Simulation summary

With BEEF-vdW, we obtain for a (001) slab of MoRh2 (#62) (8.2 Å film) (remark: doubtful: it includes the strain energy of another functional's geometry) a surface energy of 2.80 J/m².
Calculations on a neutral Cu vacancy (site 4 of 7) in Cu14ZnGe (Amm2) (48-atom cell) with SG4 yield a density of states within about 0.4 eV of the Fermi level of 0.310 states/eV per atom.